r2SCAN predicts that Dy3Pt5Ga6 in Pmmn has a heat of formation of -1.06 eV per atom.